According to rVV10, a freestanding sheet of HfZrS2Se2 (space group Pm) (N = 2 layers) has a cleavage energy Ecl of 0.40 J m⁻².
At the rMS-RPBEl level, tin on the zinc site (site 1 of 3) in Ca-Zn-In-Ga compound Ca2Zn4InGa3 (space group C222) (1 out of 12) shows a DOS within ~0.4 eV of EF of 0.294 states/eV per atom.
At the r2SCAN-L level, scheelite SmVO4 shows a DOS within ~0.4 eV of EF of 0.505 states/eV per atom, a near-EF spin polarization of 99.98 % and a maximum local spin moment of 4.883 μB.
According to vdW-DF-C09, In2Ga2SeTe3 (space group Cm) has a computed band-gap energy of 0.00 eV.
According to PET-OMat-S (machine-learned potential), the W-Co-Ni-Cu compound W2CoNi4Cu (space group P4/mmm) has a volume of 12.1 A^3/atom.
According to r2SCAN+SOC, RuSbAs (space group P2_1/c) (remark: doubtful: it includes the strain energy of another functional's geometry) has an enthalpy of formation of -0.35 eV/atom.
According to r2SCAN+SOC, the (101) facet of Ca-Ag-Zn compound Ca3Ag2Zn (space group P4/mmm) (slab thickness = 10.3 Å) has a computed band-gap energy of 0.00 eV.
According to r2SCAN, ordered W0.5Mo4.5Ge3 (space group C2) has a DOS within ~0.4 eV of EF of 0.639 states/eV per atom.
According to MACE-MPA-0 (machine-learned potential), a neutral platinum vacancy defect (site 2 of 3) in Sr-Pt compound SrPt3 (space group R-3m) (supercell of 36 atoms, under strontium-rich conditions) has a ΔEf of -0.16 eV.
According to vdW-DF-cx, Hg2Zn3S4Se(010) (space group Cm) (slab thickness = 5.9 Å) has an electron affinity χ of 3.72 eV.
At the HSE06 level, the (110) facet of W-Cr compound WCr3 (space group Fm-3m) (slab thickness = 4.1 Å) (remark: doubtful: it includes the strain energy of another functional's geometry) shows a surface energy σ of 3.52 J m⁻².
At the PET-OMat-S (machine-learned potential) level, a neutral Nb-on-Pt antisite in NbMo4Pt2Cu (space group P-4m2) (32-atom cell, from the pure elements) shows a ΔEf of 1.18 eV.
At the BEEF-vdW level, aluminum on the zinc site in Cu-Zn compound Cu4Zn3 (space group R-3) (1 out of 12) (remark: doubtful: it includes the strain energy of another functional's geometry) shows a ΔE_sub of -0.40 eV.
At the PBEsol level, the Ta-Pt compound TaPt4 (space group I4/m) shows a volume of 15.3 A^3/atom.
According to TASK, a neutral tungsten vacancy defect (next to 4 S and 2 Se) in NbW4S8Se2 (space group Cm) (30-atom simulation cell) has a DOS within ~0.4 eV of EF of 0.280 states/eV per atom.
According to r2SCAN, Li3ClI2(100) (space group Imm2) (slab thickness = 8.6 Å) has a VBM depth below vacuum of 6.82 eV.